4H-SiC, complex formed by a F substitutional on C and an As substitutional on Si, 4H polytype, charge +1, spin 1/2, on the hexagonal site of Si and the quasi-cubic site of C, about C1 symmetry, nucleus: Si with 3 C at 1.86 to 1.88 Å, with the most spin | DD-PBE0 on HSE06 geometries | N↑ − N↓ in the atom's Voronoi cell 0.414 electrons